Computed values

crystal; case; theory; remark; ΔBE(Hf 4f7/2) vs. the substrate peak [eV]; initial-state contribution to the Hf 4f7/2 core-level shift relative to the substrate peak [eV]; final-state contribution to the Hf 4f7/2 core-level shift relative to the substrate peak [eV]
a-HfO2 (6.7 OH/nm²); "surface Hf atom (bonded to 6 O, and to Cl of the adsorbate; 3.1 Å below the adsorbate-free surface's top heavy atom) beside intact adsorbed Si2Cl6, adsorbed at an areal density of 0.84/nm²"; r2SCAN ΔSCF on r2SCAN+rVV10 geometries; "its lab check passed, but had no case like this; one small patch, and a learned potential made the glass; at best metastable, as a reacted form is lower; less sure for a transition metal in a compound"; 0.54; 0.54; 0.00